Computed values

MgBe₂B₂ [P3̄m1, #164] was studied in r2SCAN+rVV10, where its V/N equals 10.5 Å3/atom.